Calculated properties

| formula | theory | remark | highest-frequency Γ mode without LO–TO splitting [cm-1] |
|---|---|---|---|
| C15 Ir2Y | PBEsol | without LO-TO splitting | 225 |